Calculated properties

PtSSe (space group C2/m), -1.5% uniaxial strain along [001] by r²SCAN+rVV10 (remark: doubtful) -> density of states within about 0.2 eV of the Fermi energy 0.093 states/eV per atom